Formula & Case & Theory & Remark & (0/+1) defect level below the bottom of the conduction band [eV] & (-1/0) defect level below the bottom of the conduction band [eV] & (0/+1) defect level above the top of the valence band [eV] & (-1/0) defect level above the top of the valence band [eV] \\
\hline
substitutional N at the O site in amorphous InGaZnO$_4$ quenched at 270 K/ps & at an O site originally bonded to Ga at 1.82 Å, In at 2.13 Å, In at 2.18 Å & r2SCAN meta-GGA & a learned potential made the glass; not checked against measurements, and a related check on crystals missed; a single hole may be bound too weakly; one site in one model & 0.86 & 0.19 & 0.38 & 1.05 \\